First-principles data

Ag(110)/CuAlTe2(110) by r2SCAN+rVV10 (remark: this method failed a lab check: work of separation) => separation work 1.00 J m⁻²
NiSb2(101)/AlSb(110) interface by r2SCAN+rVV10 with HSE06 band edges (remark: this method failed a lab check: a barrier's change between two metals on one substrate) => electron barrier height 1.05 eV, hole barrier height 0.506 eV
NiTe2(0001)/cubic ZnS(110), fit 3 by r2SCAN+rVV10 => shortest distance across the interface 2.98 angstrom, interface dipole (ID) -0.217 eV
Ca(100)/ScPt3(100) by r2SCAN+rVV10 => separation work 3.25 J m⁻², shortest distance across the interface 2.86 angstrom, work function of Ca minus that of ScPt3 -2.42 eV
ScNi2(111)/CaO(100) interface, fit 2 by r2SCAN+rVV10 with HSE06 band edges (remark: this method failed a lab check: a barrier's change between two metals on one substrate) => electron barrier height 1.19 eV, hole barrier height 4.12 eV
FeCo(110)/BeO(10-10) interface by r2SCAN+rVV10 with HSE06 band edges (remark: this method failed a lab check: a barrier's change between two metals on one substrate) => electron barrier height 5.03 eV, hole barrier height 4.57 eV
Al2O3 covered by MgPt by r2SCAN with HSE06 band edges (remark: a learned potential made the glass; doubtful) => hole barrier height 4.58 eV
TaV2WB2 (Amm2) by DFT (r2SCAN) => theoretical energy band gap 0.0 eV
YFeO3(001)/cubic GaN(110) by r2SCAN+rVV10 => separation work 2.51 J m⁻², shortest distance across the interface 1.84 angstrom, interface dipole (ID) -1.19 eV
Pm-3n Nb3Pt(110) on Fm-3m CdF2(110), fit 2 by r2SCAN+rVV10 with HSE06 band edges (remark: this method failed a lab check: a barrier's change between two metals on one substrate) => electron barrier height -0.0718 eV, hole barrier height 5.30 eV
Sb(0001)–1L-MoTe2 interface by r2SCAN+rVV10 => Wad (unrelaxed) 0.263 J m⁻², vertical separation dz at the interface 3.65 angstrom, contact work function 4.14 eV, sheet-induced vacuum level shift -0.0880 eV
L12 FeNi3 by DFT (r2SCAN) => E_form -0.1 eV/atom